Simulation summary

| Compound | System | Theory | Remark | Arrhenius activation energy of molecular desorption at 400 °C [eV] | 250 °C rate constant for desorption as the intact molecule, as log10(k/s⁻¹) | 400 °C rate constant for desorption as the intact molecule, as log10(k/s⁻¹) | 550 °C rate constant for desorption as the intact molecule, as log10(k/s⁻¹) |
|---|---|---|---|---|---|---|---|
| bare TiN(100) | MoCl5 adsorbed on a full inhibitor layer of 1,2-ethanedithiol (bound by ethanedithiol → C2H5S2* + ½ H2; 3.4 per nm²), 1.78 nm² cell | transition-state theory on rev-vdW-DF2//r2SCAN+rVV10 | not checked against measurements; it binds more strongly between the inhibitors; its electronic state is in doubt; the adsorbed precursor is ionized, so this holds only at about one per cell; the reference layer relaxed to a lower form; with estimated vibrations | 1.34 | 3.9 | 6.8 | 8.6 |